Calculated properties

## Cu2O (space group Pn-3m), As on O's site
r²SCAN results
remark: this charge state isn't settled
r_min(As–Cu), charge state q = +1: 2.18 angstrom
off-centre displacement of the As atom at charge +1: 0.51 angstrom